Simulation summary

formula & system & method & remark & result \\
\hline
wurtzite AlN with Y on 8.33% of the cation sites & (0001) film at +3% biaxial strain, one quasi-random Al44Y4N48 cell, uniform polarization reversal through the layered hexagonal structure & DFT-PBEsol & not checked against measurements & transition-state energy for polarization switching, relative to the initial polar state 172.4 meV per formula unit; ΔE between final and initial polarization states, E$_{final}$ − E$_{initial}$, with dopants kept on their original sites 0.4 meV per formula unit \\
diamond cubic Si & Ge$_\text{Si}$-Au$_\text{Si}$ complex, total magnetic moment 3 μB for q = 0 and 2 μB for q = -1, metastable configuration at q = -1 & DFT-r2SCAN & the spin is unsure; the pair isn't bound at some charges; the carrier changes its orbital on the way; from an extrapolated curve; such barriers missed their lab check, and real ones can be far lower & height of the crossing point above the initial-state minimum in the configuration coordinate diagram, electron capture at q = 0 0.01 eV; E$_{b}$,p (classical, CC diagram, q = -1 before capture) 0.46 eV \\
CoH(PF$_{3}$)$_{4}$(ads) → CoH(PF$_{3}$)$_{3}$(ads) + PF$_{3}$(ads) on CoSi$_{2}$(111) (Si termination, H precoverage 8.1 nm⁻²) & 1.49 nm² surface supercell & harmonic transition-state theory on r2SCAN+rVV10//rev-vdW-DF2 & the same calculation in rev-vdW-DF2 missed its lab check on clean surfaces' barriers; the layer has a lower arrangement that the search missed; only an estimate, as no saddle converged; may be too fast, as any rise to the separated fragments isn't counted & 200 °C forward rate constant, log10(k/s⁻¹) -5.7; 300 °C forward rate constant, log10(k/s⁻¹) -2.6; 400 °C forward rate constant, log10(k/s⁻¹) -0.4; log10 of the reactive sticking coefficient at 300 °C, neglecting site blocking by the layer -14.2 \\
a free-standing (-111) film of 6 cation layers cut from monoclinic (P21/c) HfO2 & bare, doped with 2 N for O and 1 O vacancy per 44 Å² cell, dopants in the second cation layer & PBEsol on r2SCAN+rVV10 geometries & the same calculation in r2SCAN+rVV10 missed its lab check; includes a move of the O vacancy to the surface & energy of segregation from the center of the slab (negative if exothermic) -0.415 eV per N \\
loss of H⁺ from [Sc(C$_{6}$H$_{4}$O$_{2}$)(H$_{2}$O)$_{4}$]⁺ to give [Sc(C$_{6}$H$_{4}$O$_{2}$)(OH)(H$_{2}$O)$_{3}$] in water & ligand, in any protonation state: catecholate & r2SCAN-D4/SMD//B3LYP-D4 with 12 explicit outer waters & the same calculation in ωB97M-V/SMD missed its lab check; the method's mean absolute error on like measurements is 2.6 log units & acid ionization constant (pK_a) at 25 °C 4.7 \\
CH$_{3}$O on Cp-precovered Rh(211) (1.7 Cp/nm²) & 1.78 nm² surface supercell & rev-vdW-DF2 & this method missed its lab check on clean surfaces; the search may have missed a lower arrangement of the layer; the clean surface's cell may differ in width & change in adsorption energy relative to the clean surface (positive = weaker binding) 0.05 eV \\
amorphous 1:3:6 indium-gallium-zinc oxide & O atom (neighbours Ga at 1.89 Å (which has 4 O), Zn at 2.00 Å (4 O), In at 2.15 Å (5 O), Zn at 2.16 Å (3 O); 2.4 Å from the defect) at an O vacancy (charge 0; the missing O was bonded to 1 Ga and 3 Zn; nearest metals Zn at 1.5 Å, Ga at 2.2 Å, Zn at 2.4 Å, Zn at 2.6 Å and Ga at 3.1 Å) & DFT-r2SCAN & such values missed their lab check; a learned potential made the glass; it may ionize in a larger cell & ¹⁷O quadrupole coupling constant (C_Q) -2.60 MHz; asymmetry η$_{Q}$ of the quadrupole coupling tensor 0.65 \\
bare Co(0001) & F atom (in F4W; bonded to W, and to Co of the surface; one of 2 alike) of the adsorbed product of the step WF5* → WF4* + F* (earlier: WF6 dissociates at its bond to F), coverage 1.19 per nm² & PBEsol ΔSCF on r2SCAN+rVV10 geometries & its lab check passed, but had no case like this; the product may have lower forms & F 1s binding energy (referenced to the Fermi level, calibrated to one measured line) 684.69 eV \\
hydroxylated ($\bar{1}$11) face of monoclinic-phase ZrO$_{2}$ bearing 4.5 bridging OH groups per square nanometer & Cl atom (bonded to Cl, and to O and Zr of the surface) of intact adsorbed Cl2, at a coverage of 0.75/nm² & r2SCAN on r2SCAN+rVV10 geometries & at best metastable, as a reacted form is lower; a bond of the surface opens & Bader atomic charge q(Cl) in the electronic ground state 0.03 e \\
second transition state for Si–O bond breaking in aqueous SiO$_{2}$ etching by H2O with the aid of H$_{2}$SO$_{4}$ (cluster model Si(OSiH$_{3}$)$_{3}$-OH) & 3 further explicit waters, etchant at 1 mol/L, its parts already together, associative path; at this point: Si-O breaks and H transfer & B3LYP-D4/C-PCM & - & Si-O bond distance (bond to the leaving group) 2.273 Å; magnitude of the imaginary wavenumber 130 1/cm \\
gaseous In(NH2) & name: amidoindium & G0W0@ωB97X-D3(BJ)//ωB97X-D3(BJ) & - & binding energy of the occupied level numbered 1 from the HOMO, degenerate sets counted once 8.7 eV \\
the reaction CH3NH2* → CH3* + NH2* on Al/Cu-terminated θ-CuAl2(101) & - & rev-vdW-DF2 & not checked against measurements & energy of reaction with all species adsorbed separately -0.65 eV \\